{"formula": "low-density amorphous InGaZnO4 (5.53 g/cm³)", "case": "In atom (bonded to 4 O; to 5 O without the defect; 2.59 Å from the defect) at an O vacancy holding two H (charge +2; as one H on metal and a hydroxyl; the missing O was bonded to 3 In and 1 Ga; nearest metals Ga at 1.9 Å, In at 2.3 Å, In at 2.4 Å, In at 2.6 Å and In at 3.5 Å)", "xc": "LAK on r²SCAN geometries", "remark": "such values missed their lab check, which had only other elements; a learned potential made the glass; includes a lasting rearrangement of the glass", "quadrupole coupling C_Q of ¹¹⁵In [MHz]": -239}